Computed values

TaAg2Al2Ge (space group I4/mmm) | PET-OMat-S (machine-learned potential) (remark: without LO-TO splitting) | highest-frequency Γ mode without LO–TO splitting: 268 1/cm
trigonal V2Ti4C3N3 (space group P3m1) | PET-OMat-S (machine-learned potential) (remark: without LO-TO splitting) | highest-frequency Γ mode without LO–TO splitting: 699 1/cm
tetragonal BaZrN2 (space group I-42d) | DFT (PBEsol) (remark: without LO-TO splitting) | highest-frequency Γ mode without LO–TO splitting: 775 1/cm
orthorhombic MgIn2ZrN4 (space group Pmm2) | PET-OMAD-S (machine-learned potential) (remark: without LO-TO splitting) | highest-frequency Γ mode without LO–TO splitting: 639 1/cm
tetragonal Eu3TiPt4 (space group P4/mmm) | DFT (PBEsol) (remark: without LO-TO splitting) | highest-frequency Γ mode without LO–TO splitting: 219 1/cm
monoclinic TiWV2C4 (space group C2/m) | DFT (PBEsol) (remark: without LO-TO splitting) | highest-frequency Γ mode without LO–TO splitting: 733 1/cm
tetragonal Li2YbErF8 (space group I-4) | SevenNet-0 (machine-learned potential) (remark: without LO-TO splitting) | highest-frequency Γ mode without LO–TO splitting: 409 1/cm
rhombohedral La2ScTe (space group R-3m) | hybrid DFT (HSE06) (remark: without LO-TO splitting) | highest-frequency Γ mode without LO–TO splitting: 186 1/cm
triclinic C4H8N3O4As (space group P1) | rVV10 (remark: without LO-TO splitting) | highest-frequency Γ mode without LO–TO splitting: 3423 1/cm
monoclinic C14H20CuF12N2O2 (space group P2/c), at 1.5 GPa | rVV10 (remark: without LO-TO splitting) | highest-frequency Γ mode without LO–TO splitting: 3364 1/cm
trigonal Co5Ni2Si2Ge2 (space group P3m1) | MACE-MPA-0 (machine-learned potential) (remark: without LO-TO splitting) | highest-frequency Γ mode without LO–TO splitting: 374 1/cm
tetragonal LaMoO4 (space group I41/a) | PET-OMat-S (machine-learned potential) (remark: without LO-TO splitting) | highest-frequency Γ mode without LO–TO splitting: 778 1/cm
trigonal Pb3MnBi2O9 (space group P-3m1) | CHGNet 0.3.0 (machine-learned potential) (remark: without LO-TO splitting) | highest-frequency Γ mode without LO–TO splitting: 535 1/cm
tetragonal Li8Si (space group I4/mmm) | PET-OMAD-S (machine-learned potential) (remark: without LO-TO splitting) | highest-frequency Γ mode without LO–TO splitting: 394 1/cm
orthorhombic TiPt3Cu2 (space group Cmmm) | DFT (PBEsol) (remark: without LO-TO splitting) | highest-frequency Γ mode without LO–TO splitting: 247 1/cm
C5H5FIN (space group P21/m) | rVV10 (remark: without LO-TO splitting) | highest-frequency Γ mode without LO–TO splitting: 3168 1/cm